When the (100) Ag$_{8}$Cd$_{16}$Ga$_{7}$AsS$_{32}$ surface (space group Cm) is calculated with DFT-r2SCAN, the surface energy per unit area is 0.40 J m-2.
We ran r2SCAN, quasi-harmonic to first order on Hf$_{3}$GeN (space group Cmcm) and found that its average linear CTE at 300 K (r2SCAN) is 7.1 ×10⁻⁶ K⁻¹, its r²SCAN mean coefficient of linear thermal expansion (CLTE) between 300 and 1000 K is 7.7 ×10⁻⁶ K⁻¹, its r2SCAN Grüneisen parameter γ at 300 K is 1.62 and its α$_{V}$ B$_{T}$ (300 K, r²SCAN) is 3.76 MPa/K.
When BaLa3Te4 (space group Cmmm) is calculated with r2SCAN+rVV10, the ΔE$_{f}$ is -1.88 eV per atom.
When Ti3CdC2 (space group P63/mmc) is calculated with DFT-r2SCAN, the shear modulus μ is 91 GPa and the Young's modulus (Y) is 227 GPa.
When Sr$_{5}$Cr$_{5}$O$_{14}$ (space group R$\bar{3}$m) is calculated with r2SCAN+U, the ΔE$_{f}$ is -2.68 eV per atom.
We ran DFT-r2SCAN on the (11-1) surface of Au2Ga2TeS3 (space group C2) (remark: perhaps lowered by a distortion) and found that its surface energy per unit area is 0.24 J m-2.
We ran DFT-r2SCAN on ScNi$_{6}$Zn$_{6}$ (space group Immm) and found that its density is 7.89 g/cm^3, its energy relative to competing phases is 41 meV/atom, its cohesive energy of the solid is 3.41 eV per atom and its DOS at the Fermi level is 0.47 per eV per atom.
We ran r2SCAN+rVV10 on the (1-11) surface of ZnSnF4 (space group P-1) and found that its surface energy per unit area is 0.47 J m-2.